Simulation summary

* KGeP (space group P63mc): DFT-r2SCAN calculated density 3.14 g/cm3, energy above the convex hull of competing phases 33 meV atom⁻¹, cohesive energy E_c 3.09 eV/atom
* Ba4NaB3N6 (space group Im-3m): DFT-r2SCAN ΔH_f -1.18 eV/atom
* Co2BiO6 (space group P-31m), (11-22) surface plane: DFT-r2SCAN surface energy σ 0.93 J m-2
* In2Ba3O5F2 (space group I4/mmm): DFT-r2SCAN incompressibility 97 GPa
* CuSb2F12 (space group P-1): r2SCAN+rVV10 ΔH_f -2.36 eV/atom
* In2Ba3O6 (space group I4/mmm): DFT-r2SCAN calculated density 6.41 g/cm3, energy above the convex hull of competing phases -16 meV atom⁻¹, cohesive energy E_c 4.95 eV/atom
* scheelite-type VYO4 (space group I41/a), (112) surface plane: DFT-r2SCAN surface energy σ 1.03 J m-2
* NiGeO2 (space group P21/c): r2SCAN+U incompressibility 32 GPa
* WO(PO4) (space group C2/c): r2SCAN+U ΔH_f -2.31 eV/atom
* Y2Te3 (space group Fddd): diffusion Monte Carlo on cohesion (with LDA's fixed nodes) DMC cohesive energy 4.921 eV/atom
* L12 TiZn3 (space group Pm-3m): DFT-r2SCAN maximum local magnetic moment 0.70 Bohr magnetons, magnetisation μ_0M 0.00 T, absolute value of the spin polarization at E_F 0.00 %, energy advantage of parallel spin alignment over the best alternative arrangement -26 meV per magnetic atom
* Al2Ca3O6 (space group C2/m): DFT-r2SCAN shear modulus G 31 GPa, elastic modulus 78 GPa [expt.: Al2Ca3O6 (Pa-3): Young's modulus = 145 GPa]
* LaMn2Si2 (space group I4/mmm): DFT-PBEsol shear modulus G 64 GPa, elastic modulus 164 GPa
* Cu6I5Br (space group P3m1), (11-20) surface plane: r2SCAN+rVV10 surface energy σ 0.28 J m-2
* chalcopyrite SnBeP2: DFT-r2SCAN calculated density 3.96 g/cm3, energy above the convex hull of competing phases 5 meV atom⁻¹, cohesive energy E_c 3.75 eV/atom
* In2Ti6O (space group C2/m): DFT-r2SCAN shear modulus G 59 GPa, elastic modulus 151 GPa
* CoTa2B2 (space group P4/mbm), double counting: fixed, bands: pbesol, kelvin: 600: PBEsol+DMFT at 600 K with a fixed double counting, paramagnetic band gap of the paramagnetic state from DMFT 0.0 eV, m*/m_band (DMFT) 2.37, Sommerfeld coefficient γ per formula unit from DMFT 43.0 mJ/(mol K²), maximum persistent local magnetic moment along one axis in the paramagnetic state (DMFT) 0.92 Bohr magnetons, max. local √⟨m_z²⟩ (DMFT) 1.62 Bohr magnetons
* rock-salt BaO (space group Fm-3m): r2SCANh theoretical electronic band gap 3.11 eV [expt.: band gap = 4.0 eV (rocksalt)]
* La3Ni2In7 (space group Cmmm): r2SCAN+DMFT at 600 K with a fixed double counting, paramagnetic band gap of the paramagnetic state from DMFT 0.0 eV, m*/m_band (DMFT) 1.08, max. local √⟨m_z²⟩ (DMFT) 0.98 Bohr magnetons, maximum persistent local magnetic moment along one axis in the paramagnetic state (DMFT) 0.05 Bohr magnetons
* SnTi2O6 (space group P-31m): AFQMC on the volume (with the RPA's size correction) AFQMC bulk modulus 224.8 GPa, volume from auxiliary-field quantum Monte Carlo 10.66 Å^3/atom, AFQMC volume correction -0.8 %
* Th8Nd (space group I4/mmm), (411) surface plane: DFT-r2SCAN surface energy σ 1.15 J m-2
* wurtzite CoO (space group P63mc): the RPA on the spins' coupling (on r2SCAN+U's orbitals) FM stabilisation energy in the random-phase approximation (RPA) -54 meV per magnetic atom, single-anion-mediated magnetic coupling from the RPA -6.8 meV
* Mn2PrSi2C (space group P4/mmm): DFT-r2SCAN incompressibility 120 GPa
* SrFe2P4O14 (space group P-1): r2SCAN+U theoretical electronic band gap 2.82 eV
* Fe3MnTa2 (space group P63/mmc): r2SCAN, Reuss's bound at 300 K r2SCAN-calculated K_Reuss at room temperature 175.4 GPa
* Cu3Sr2O5 (space group Cmmm): r2SCAN+DMFT at 600 K magnetic-ion contribution to the states at the poorer edge of the DMFT gap (0 if there is no gap or a wide band sets it) 0.00 %
* La8Ge5Se (space group I-4), (103) surface plane: DFT-r2SCAN surface energy σ 0.94 J m-2
* GaCr5 (space group P-3m1), (01-11) surface plane: DFT-r2SCAN surface energy σ 2.40 J m-2
* Co3FeB4 (space group Pm), double counting: fixed, bands: r2scan, kelvin: 600: r2SCAN+DMFT at 600 K with a fixed double counting magnetic-ion contribution to the states at the poorer edge of the DMFT gap (0 if there is no gap or a wide band sets it) 0.00 %
* Ag2Al2Te3S (space group C2): r2SCAN+rVV10 theoretical electronic band gap 1.70 eV
* MgCu2SiSeS3 (space group Cm): r2SCAN+rVV10 net spin moment 0.00 Bohr magnetons per atom
* ZrCu4Se4 (space group I-42m): DFT-r2SCAN (remark: the crystal is unstable) decomposition energy for Se(s) loss 0.00 eV per Se atom